Calculated properties

harmonic transition-state theory on rev-vdW-DF2 predicts that MoBr4* → MoBr3* + Br* on Mo(110) precovered with 5.3 I/nm² (1.12 nm² of surface per periodic cell) (remark: this method missed its lab check on clean surfaces' barriers; the barrier may be too high, as the path starts above the reactants' lowest state; the layer rearranges into a higher form than its reference, and a lower one may exist; the barrier may be too low, as DFT didn't follow the whole path) has a common logarithm of the reaction probability per surface collision from the gas phase at 300 °C, layer blocking not included of 0.0.
harmonic transition-state theory on optB88-vdW//rev-vdW-DF2 predicts that Ru(acac)3* → Ru(acac)2* + acac* on H-precovered Ru(0001) (5.0 H/nm²) (1.59 nm² cell, acac: acetylacetonate) (remark: the same calculation in rev-vdW-DF2 missed its lab check on clean surfaces' barriers; the search may have missed a lower arrangement of the layer; any barrier to entering the layer is left out; DFT didn't follow the whole path; may be too fast, as any rise to the separated fragments isn't counted) has a common logarithm of the reaction probability per surface collision from the gas phase at 300 °C, layer blocking not included of 0.0.